Computed values

## an O vacancy near the interface of amorphous HfO2 on amorphous InGa3Zn2O8, 0.2 Å into the amorphous HfO2 from interface 1, at a site bonded to 2 Hf + 1 In
HSE06 results
remark: one site in one model; shallow levels aren't counted; includes a wider rearrangement of the stack; a lower structure may be missing
only stable charge state within the gap of amorphous InGa3Zn2O8: 2 e

## H interstitial near the amorphous Al2O3/amorphous InGa3Zn2O8 interface, d = 1.4 Å from interface 2 into a-InGa3Zn2O8, bonding: 1 O (q = +1), 2 Ga (q = -1)
HSE06 results
remark: one site in one model; shallow levels aren't counted
only stable charge state within the gap of amorphous InGa3Zn2O8: 1 e